First-principles data

- gas-phase reaction CF2C(OH)CHC(CF3)OH → CF2CCHC(CF3)O + H2O: r2SCAN+rVV10//PBE0-D3(BJ) (remark: the same calculation in ωB97M-V missed its lab check on main-group barriers) activation enthalpy ΔH‡ at 298 K, one step 166.2 kJ mol⁻¹
- ligand-exchange channel of the gas-phase RhCl₃ + SiH₃N(CH₃)₂ reaction leading to Rh(N(CH₃)₂)Cl₂ + SiH₃Cl: PW6B95-D3(BJ)//ωB97X-D3(BJ) (remark: not checked against measurements; a ground state's spin is unsure) enthalpy of activation at 298 K (triplet pathway, from separated reactants) -64.4 kJ mol⁻¹
- the gas-phase protolysis Rh(MeCp)(chd) + CH3OH → Rh(CH3O)(chd) + MeCpH, MeCpH: 1-methylcyclopentadiene, chd: 1,3-cyclohexadiene: ωB97M-V//ωB97X-D3(BJ) (remark: this method missed its lab check on activation energies; the saddle lies below the separated products) activation enthalpy ΔH‡ at 298 K for the singlet pathway from isolated reactants 134.2 kJ mol⁻¹
- homogeneous gas reaction in which SiF₄ and TiCl₄ swap ligands to yield SiClF₃ and TiCl₃F: ωB97M-V//ωB97X-D3(BJ) (remark: not checked against measurements) activation enthalpy ΔH‡ at 298 K for the singlet pathway from isolated reactants 87.9 kJ mol⁻¹
- the gas-phase abstraction YCl3 + CH3 → YCl2 + CH3Cl: ωB97M-V//ωB97X-D3(BJ) (remark: this method missed its lab check on activation energies; the saddle lies below the separated products) enthalpy of activation at 298 K (doublet pathway, from separated reactants) 136.2 kJ mol⁻¹
- vapor-phase oxidative addition Rh(Me-amd)(CO) + CH₃CH₂I ⟶ Rh(Me-amd)(C₂H₅)I(CO), Me-amd: N,N'-dimethylacetamidinate: r2SCAN-D4//ωB97X-D3(BJ) (remark: the same calculation in ωB97M-V missed its lab check on activation energies; backside and radical paths weren't searched) activation enthalpy ΔH‡ at 298 K for the singlet pathway from isolated reactants -66.5 kJ mol⁻¹
- the gas-phase oxidative addition NiCl2 + CH4 → NiH(CH3)Cl2: PBE0-D3(BJ)//ωB97X-D3(BJ) (remark: the same calculation in ωB97M-V missed its lab check on activation energies) enthalpy of activation at 298 K (triplet pathway, from separated reactants) 262.3 kJ mol⁻¹
- abstraction reaction SnCl₂ + CH₃ → SnCl + CH₃Cl in the gas phase: PBE0-D3(BJ)//ωB97X-D3(BJ) (remark: the same calculation in ωB97M-V missed its lab check on activation energies) enthalpy of activation at 298 K (doublet pathway, from separated reactants) 53.5 kJ mol⁻¹
- gas-phase protolysis MoH2Cp2 + HN(CH3)2 → MoH(N(CH3)2)Cp2 + H2: r2SCAN-D4//ωB97X-D3(BJ) (remark: the same calculation in ωB97M-V missed its lab check on activation energies) activation enthalpy ΔH‡ at 298 K for the singlet pathway from isolated reactants 257.6 kJ mol⁻¹
- the gas-phase silylation ReCl5 + SiH4 → Re(SiH3)Cl4 + HCl: ωB97M-V//ωB97X-D3(BJ) (remark: not checked against measurements; strong spin-orbit coupling is left out) enthalpy of activation at 298 K (triplet pathway, from separated reactants) 94.1 kJ mol⁻¹
- gas-phase proton-transfer reaction Ga(C₂H₅)₂Cl + HCl → Ga(C₂H₅)Cl₂ + C₂H₆: CCSD(T)//ωB97X-D3(BJ) (remark: the same calculation in ωB97M-V missed its lab check on activation energies; its basis overbinds saddles with such heavy atoms, so the barrier is probably too low) activation enthalpy ΔH‡ at 298 K for the singlet pathway from isolated reactants 36.8 kJ mol⁻¹
- the gas-phase silylation HfI4 + SiH2Cl2 → Hf(SiHCl2)I3 + HI: PW6B95-D3(BJ)//ωB97X-D3(BJ) (remark: not checked against measurements; the saddle lies below the separated products) activation enthalpy ΔH‡ at 298 K for the singlet pathway from isolated reactants 155.6 kJ mol⁻¹